{"compound": "silver gold germanide Ag2AuGe", "space_group": "#25", "method": "r²SCAN", "calculated density [g/cm³]": 11.48, "E_compound − E_competing phases [meV per atom]": 168, "cohesion energy [eV/atom]": 3.14, "density of states at the Fermi level [per eV per atom]": 0.28}
{"compound": "KBa6Ag3Te14", "space_group": "P63/mcm", "method": "r2SCAN+rVV10", "calculated density [g/cm³]": 5.95, "E_compound − E_competing phases [meV per atom]": -18, "cohesion energy [eV/atom]": 3.67}
{"compound": "tantalum niobium nitride TaNbN2", "space_group": "#174", "method": "r²SCAN", "calculated density [g/cm³]": 11.00, "E_compound − E_competing phases [meV per atom]": -1, "cohesion energy [eV/atom]": 7.32, "density of states at the Fermi level [per eV per atom]": 0.11}
{"compound": "hafnium rhenium boride HfReB4", "space_group": "#55", "method": "r²SCAN", "calculated density [g/cm³]": 11.78, "E_compound − E_competing phases [meV per atom]": 209, "cohesion energy [eV/atom]": 6.97, "density of states at the Fermi level [per eV per atom]": 0.14}
{"compound": "Hg2In3 intermetallic", "space_group": "#166", "method": "r²SCAN", "calculated density [g/cm³]": 9.55, "E_compound − E_competing phases [meV per atom]": 0, "cohesion energy [eV/atom]": 1.64, "density of states at the Fermi level [per eV per atom]": 0.39}
{"compound": "BaGe2O5", "space_group": "#64", "method": "r²SCAN", "calculated density [g/cm³]": 6.13, "E_compound − E_competing phases [meV per atom]": 29, "cohesion energy [eV/atom]": 5.24}
{"compound": "Nd7Th intermetallic", "space_group": "#225", "method": "r2SCAN+rVV10", "calculated density [g/cm³]": 7.54, "E_compound − E_competing phases [meV per atom]": 31, "density of states at the Fermi level [per eV per atom]": 1.16}
{"compound": "BaSr3Eu2Mg2Si4O16", "space_group": "#13", "method": "r²SCAN", "calculated density [g/cm³]": 5.15, "E_compound − E_competing phases [meV per atom]": 2, "cohesion energy [eV/atom]": 6.07}
{"compound": "terbium scandium selenide TbScSe2", "space_group": "#166", "method": "r²SCAN", "calculated density [g/cm³]": 6.79, "E_compound − E_competing phases [meV per atom]": 25, "density of states at the Fermi level [per eV per atom]": 0.54}
{"compound": "titanium zinc nitride Ti3ZnN", "space_group": "#221", "method": "GGA-PBEsol", "calculated density [g/cm³]": 5.54, "E_compound − E_competing phases [meV per atom]": 10, "density of states at the Fermi level [per eV per atom]": 0.69}
{"compound": "Ru4RhPdAg6Zn3Ge2Si", "space_group": "P4mm", "method": "GGA-PBEsol", "calculated density [g/cm³]": 10.44, "E_compound − E_competing phases [meV per atom]": 43, "density of states at the Fermi level [per eV per atom]": 0.38}
{"compound": "iron ruthenium telluride Fe2RuTe6", "space_group": "#162", "method": "GGA-PBEsol", "calculated density [g/cm³]": 8.50, "E_compound − E_competing phases [meV per atom]": 41}
{"compound": "ZnPdO3", "space_group": "R3c", "method": "r2SCAN+rVV10", "calculated density [g/cm³]": 7.07, "E_compound − E_competing phases [meV per atom]": 59, "cohesion energy [eV/atom]": 3.89}
{"compound": "Zn3SnGeTe5", "space_group": "#160", "method": "r2SCAN+rVV10", "calculated density [g/cm³]": 5.87, "E_compound − E_competing phases [meV per atom]": 31, "cohesion energy [eV/atom]": 2.85}
{"compound": "Sr2Sn2V4WMoO22", "space_group": "#1", "method": "r²SCAN", "calculated density [g/cm³]": 4.42, "E_compound − E_competing phases [meV per atom]": 34, "cohesion energy [eV/atom]": 5.74}
{"compound": "orthorhombic LiO2", "method": "r²SCAN", "calculated density [g/cm³]": 2.40, "E_compound − E_competing phases [meV per atom]": 42, "cohesion energy [eV/atom]": 3.39}
{"compound": "Zn5In18AlO5N19", "space_group": "#6", "method": "r2SCAN+rVV10", "calculated density [g/cm³]": 6.63, "E_compound − E_competing phases [meV per atom]": 40, "cohesion energy [eV/atom]": 3.94}
{"compound": "Li2Sr2Ca2Ge2Te4Se3", "space_group": "Cm", "method": "r2SCAN+rVV10", "calculated density [g/cm³]": 4.68, "E_compound − E_competing phases [meV per atom]": 58, "cohesion energy [eV/atom]": 3.93}
{"compound": "SrNd2B15H2", "space_group": "#139", "method": "r²SCAN", "calculated density [g/cm³]": 4.37, "E_compound − E_competing phases [meV per atom]": 22, "density of states at the Fermi level [per eV per atom]": 0.08}
{"compound": "PdSi2", "space_group": "Fm-3m", "method": "r²SCAN", "calculated density [g/cm³]": 5.63, "cohesion energy [eV/atom]": 4.62, "density of states at the Fermi level [per eV per atom]": 0.276}
{"compound": "Na2Si3B12", "space_group": "P42/mmc", "method": "r2SCAN+rVV10", "calculated density [g/cm³]": 2.62, "E_compound − E_competing phases [meV per atom]": 216, "cohesion energy [eV/atom]": 5.32}
{"compound": "CaPt3S4", "space_group": "Pm-3n", "method": "r²SCAN", "calculated density [g/cm³]": 8.58, "E_compound − E_competing phases [meV per atom]": 71, "cohesion energy [eV/atom]": 4.82}
{"compound": "ZnAl2SiN4", "space_group": "#31", "method": "r²SCAN", "calculated density [g/cm³]": 4.08, "E_compound − E_competing phases [meV per atom]": -6, "cohesion energy [eV/atom]": 5.36}
{"compound": "tantalum nitride Ta2N", "space_group": "#194", "method": "r²SCAN", "calculated density [g/cm³]": 15.53, "cohesion energy [eV/atom]": 7.69, "density of states at the Fermi level [per eV per atom]": 0.492, "experiment": "Ta2N (hexagonal): density 15.8 g/cm³"}